## bixbyite In2O3 in Ia-3, No. 206, C(O)-Ge(In) pair, charge +3, on the In site with 6 O at 2.13 to 2.23 Å, atom: Ge with 2 O at 1.89 to 1.91 Å and 1 C at 1.96 Å, part of the defect
r²SCAN ΔSCF results
remark: such values missed their lab check
core-level Ge 2p binding-energy shift (relative to Ge on In's site at charge +1): -0.30 eV
initial-state part of the Ge 2p shift (relative to Ge on In's site at charge +1): 0.13 eV
final-state (screening) part of the Ge 2p shift (relative to Ge on In's site at charge +1): -0.43 eV

## hydroxylated wurtzite ZnO(0001), with 5.6 bridging OH per nm², reaction O-H* + O-GaMe2* → (O)2GaMe* + CH4 (later ligand exchange; following O-H* + GaMe3 → O-GaMe2* + CH4; the grafted Ga is bonded to one O and one OH of the surface), 1.08 nm² cell
ωB97M-V//r²SCAN+rVV10 results
remark: r2SCAN+rVV10 missed its lab check on barriers; may be largely strain; the polar slab has an unscreened field
activation barrier (from an intermediate): 1.29 eV
reverse barrier (from an intermediate): 1.01 eV

## amorphous Ga-Zn oxide (Ga:Zn = 1:1), O atom (of a hydroxyl; neighbours Ga at 1.97 Å (which has 5 O), Zn at 2.04 Å (5 O); H at 0.974 Å; 0.97 Å from the defect) at interstitial H (charge -1; as a hydroxyl; nearest metals Ga at 2.4 Å, Zn at 2.4 Å, Ga at 2.7 Å, Ga at 2.8 Å and Ga at 2.8 Å)
HSE06 ΔSCF on r²SCAN geometries results
remark: a learned potential made the glass; metals trap two of the electrons, and in HSE06 such forms are almost never as stable as charge +1; includes a lasting rearrangement of the glass; without the cell's charged background, about 0.2 eV higher per unit of positive charge
core-level O 1s binding-energy shift (relative to its element's mean in the defect-free film): 0.67 eV

## amorphous InGaZnO4, Zn atom (neighbours O at 1.98, 2.03, 2.04 and 2.14 Å; H at 1.71 Å; nearest metal Ga at 2.84 Å; 1.71 Å from the defect) at interstitial H (charge -1; as H on metal; nearest metals Zn at 1.7 Å, Ga at 1.8 Å, Zn at 2.7 Å, Ga at 2.9 Å and Zn at 3.0 Å)
LAK ΔSCF on r²SCAN geometries results
remark: not checked against measurements; a learned potential made the glass; usually not the lowest form at this charge; without the cell's charged background, about 0.2 eV higher per unit of positive charge
core-level Zn 2p binding-energy shift (relative to its element's mean in the defect-free film): -0.15 eV